Calculated properties

When monoclinic Bi3SbS6 in Pc, no. 7 is calculated with an optimally tuned hybrid (PBE-based), the SR exact-exchange weight from optimal tuning is 19.7 % and the Wannier function spread (tuning orbital) is 3.11 Å². We ran an optimally tuned hybrid (PBE-based) on trigonal Mg9Hg8Br18 in P-3m1, no. 164 and found that its SR exact-exchange weight from optimal tuning is 54.3 % and its Wannier function spread (tuning orbital) is 2.98 Å².